First-principles data

LAK on r2SCAN geometries run on amorphous In-Ga oxide (In:Ga = 1:1), Ga atom (bonded to 4 O; to 5 O without the defect; 3.06 Å from the defect) at interstitial H (charge -1; as H on metal; nearest metals In at 1.8 Å, In at 2.0 Å, Ga at 3.1 Å, Ga at 3.5 Å and Ga at 3.7 Å) (remark: such values missed their lab check; a learned potential made the glass; usually not the lowest form at this charge) finished: gallium-71 quadrupolar coupling C_Q = -21.0 MHz
HSE06 run on pseudomorphic Si0.5Ge0.5 on Si(001), Ge atom (bonded to 3 Si at 2.39 to 2.48 Å; 2.0 Å from the defect's centre; 7.8 Å into the Si0.5Ge0.5 from the other interface) at a Si vacancy (charge -2; 7.7 Å into the Si0.5Ge0.5 from the interface) in a stack (remark: one small model of the interface; not converged with the cell's size) finished: q_IAO(Ge) in the ground state = -0.20 e
HSE06 on r2SCAN+rVV10 geometries run on carbon-doped polar orthorhombic HfO2 (space group Pca2_1), C on 1.56% of anion sites, compensating V_O on 1.56% of O sites, Hf32CO62 cell at zero stress, coherent polarization reversal along the Pbcm pathway, O ions moving across the cation planes (remark: not checked against measurements) finished: polarisation switching barrier = 218.9 meV per formula unit
PBEsol ΔSCF on r2SCAN+rVV10 geometries run on bare anatase TiO2(101), surface Ti atom (bonded to 5 O, and to F of the adsorbate; 0.7 Å below the adsorbate-free surface's top heavy atom; one of 2 alike) beside intact adsorbed MoF6, coverage 0.86 per nm² (remark: its lab check passed, but had no case like this; at best metastable, as a reacted form is lower; less sure for a transition metal in a compound) finished: ΔBE(Ti 2p3/2) vs. the substrate peak = 0.01 eV
HSE06 run on diamond cubic Si, Ga(Si)–Sn(Si) center, lowest-energy configuration for each charge state finished: defect relaxation volume for q = 0 = 14.9 Å3, slope of the defect formation energy versus biaxial strain in the (001) plane (tensile positive) for charge state 0 = -115 meV/%, strain derivative of the defect formation energy for uniaxial stress along [110] (tensile strain positive), charge state 0, minimum over defect orientations = -81 meV/%, rate of change of the formation energy with uniaxial-stress tensile strain along [110], q = 0, highest value over orientations = -26 meV/%
r2SCAN+rVV10 run on bare α-Al2O3(0001), reaction Zr(NEtMe)4 → Zr(NEtMe)3* + NEtMe* (dissociative adsorption), 1.37 nm² supercell (remark: charges from the smooth valence density) finished: effective Bader charge at the TS geometry of the O atom taking part in the reaction = -1.62 e, effective Bader charge at the TS geometry of the Al atom taking part in the reaction = 2.46 e, effective Bader charge at the TS geometry of the Zr atom taking part in the reaction = 2.47 e, effective Bader charge at the TS geometry of the N atom taking part in the reaction = -1.42 e
PBEsol on HSE06 geometries run on monoclinic ZrO2 (P21/c, No. 14), Sc(Zr)–v(O) center, charge +2, spin 1/2, on the O site with 3 Zr at a mean 2.09 Å, about C1 symmetry, nucleus: Zr with 7 O at 2.05 to 2.36 Å, 2.36 Å from the atom with the most spin finished: ⁹¹Zr quadrupole coupling constant CQ = -34.8 MHz, Voronoi spin population of the atom = -0.007 electrons
HSE06+D3(BJ) run on an O vacancy near the interface of amorphous HfO2 on monolayer WSe2, 4.6 Å into the amorphous HfO2 from interface 1, at a site bonded to 4 Hf, Fermi level at the VBM of monolayer WSe2, against O2 molecules (remark: one site in one model; not checked against measurements) finished: defect formation energy in charge state +1 = 4.71 eV, defect formation energy in charge state 0 = 6.26 eV
r2SCAN+rVV10 run on amorphous La2Si2O7, one He atom, at one cell's bottleneck, in a ring of 3 La, 1 Si and 4 O atoms, centred 1.54 Å from the nearest atom of the undisturbed glass, closest contact He to O 2.30 Å, at the transition state (remark: a learned potential made the glass; bonds of the glass change) finished: highest harmonic normal-mode frequency of the gas species with the glass network fixed = 670 cm⁻¹, 2nd largest harmonic wavenumber of the guest species with the host immobilized = 330 cm⁻¹
ωB97M-V//r2SCAN+rVV10 run on hydroxylated monoclinic HfO2(-111) surface with terminal and bridging OH densities of 2.3 and 2.3 nm⁻², respectively, reaction O-H* + Fe(iPr-amd)2 → O-Fe(iPr-amd)* + HiPr-amd (first ligand exchange; iPr-amd = N,N'-diisopropylacetamidinato), 1.31 nm² surface cell (remark: r2SCAN+rVV10 missed its lab check on barriers; crowded by its periodic images) finished: ΔE‡ (from the adsorbed state) = 0.64 eV, transition-state energy relative to the separated reactants = -1.63 eV, backward barrier from the adsorbed products = 0.95 eV
r2SCAN molecular dynamics run on AlN(0001) with a 75:25 OH/H2O termination of the top Al atoms, recoil ejection of H from the surface, topmost H, bonded to 1 surface O atom, initial velocity along the outward normal, 1.00 nm² supercell, T = 0 K (remark: not checked against measurements) finished: outward E_kin of H after escape (estimate for 6.205 eV recoil) = 0.22 eV, outward E_kin of H after escape (estimate for 7.776 eV recoil) = 1.98 eV
rev-vdW-DF2 run on CH2C(CH2)NCCH2 on Co/Si-terminated CoSi2(110) finished: nearest surface Co distance from adsorbate C = 2.13 angstrom, nearest surface Si distance from adsorbate C = 1.89 angstrom, nearest surface Si distance from adsorbate N = 1.86 angstrom, longest C–C bond in the adsorbed species = 1.50 angstrom, longest C-N bond length in the adsorbate = 1.43 angstrom
r2SCAN-D4/SMD//B3LYP-D4 run on the aqueous cleavage of the Si-Si bond of Si(OH)F-Si on an edge of a ten-atom cage cut from silicon and capped with H, as on a (100) face (a cluster model of silicon) by NH2O⁻, 3 further explicit waters, etchant at 1 mol/L, associative path (remark: this method missed its lab check) finished: free energy of the pre-reaction complex with respect to the isolated reactants at 25 °C = -35.8 kJ/mol, ΔG_TS1 referenced to the separate reactants (Si–O bond making and H transfer, T = 25 °C) = -13.9 kJ/mol, relative free energy ΔG of the adduct IM1 at 25 °C (separated reactants taken as zero) = -36.4 kJ/mol, relative Gibbs energy of TS2 (Si-Si cleavage, 25 °C, separated reactants = 0) = -17.8 kJ/mol, second-intermediate free energy referenced to the free reactants (bond broken, entering group bonded to the centre, 25 °C) = -30.6 kJ/mol, TS3 free energy referenced to the free reactants (H transfer, 25 °C) = -36.5 kJ/mol
r2SCAN+rVV10 run on hydrogenated amorphous silicon carbide (SiC:H) with 42% H (modelled as Si40C44H60), reaction Si-Si + CH3OH → Si-OCH3 + H-Si of one molecule with one Si-Si bond, at one 2.38 Å bond picked as typical, with the attacked Si bonded to 3 C and 1 Si, and the leaving Si to 3 C and 1 Si at angles of 97°, 109° and 115° to the bond (remark: barely checked against measurements; the glass is a bond-switching model; other bonds change too; probably about 0.2 eV too low, to judge by coupled cluster on molecules) finished: energy of the transition state with respect to the separated reactants (free molecule and glass) = 2.53 eV, activation energy relative to the molecule's lowest-energy state next to the bond = 3.19 eV
RPBE on rescaled r2SCAN geometries run on Ti (P63/mmc, No. 194), freestanding 1.86-nm-thick (0001)-oriented thin film, 8-layer slab (remark: this method missed its lab check on elements' work functions) finished: electron work function = 3.98 eV
harmonic transition-state theory on optB88-vdW//rev-vdW-DF2 run on conversion of adsorbed Hf(NH)Br to adsorbed Hf(HBr)N on the Hf/N-terminated HfN(100) surface (remark: the same calculation in rev-vdW-DF2 missed its lab check on barriers; the path's real top is probably higher; only an estimate, as no saddle converged) finished: base-10 logarithm of the forward reaction rate constant in s⁻¹ at 200 °C = -21.8, base-10 logarithm of the forward reaction rate constant in s⁻¹ at 300 °C = -15.6, base-10 logarithm of the forward reaction rate constant in s⁻¹ at 400 °C = -11.3, log10 kr (s⁻¹) for the reverse reaction at 300 °C = 12.3